adsorbate-free Mo (110) facet, surface Mo atom (bonded to 10 Mo, and to O of the adsorbate; level with the adsorbate-free surface's top heavy atom; one of 2 alike) beside reacted MeOH (split into CH3O (on Mo) and H (on Mo)), at a coverage of 0.89/nm² by r²SCAN ΔSCF on r²SCAN+rVV10 geometries (remark: other products may be lower) -> molybdenum 3d5/2 electron binding energy below the Fermi level after calibration against a single experimental peak 227.82 eV, XPS chemical shift of Mo 3d5/2 from the substrate component -0.08 eV, initial-state Mo 3d5/2 chemical shift referenced to the substrate signal 0.03 eV, core-hole screening contribution to the Mo 3d5/2 BE shift relative to the substrate signal -0.11 eV